We ran PBEsol on the tetragonal intermetallic ZnIn8(110) surface (I4/mmm) (14.0 Å thick film) and found that its E_surf is 0.4 J/m2.
We ran HSE06 on the monoclinic intermetallic Fe2Pt2Pd5(001) surface (C2/m) (7.8 Å thick film) (remark: doubtful: it includes the strain energy of another functional's geometry) and found that its E_surf is 1.7 J/m2.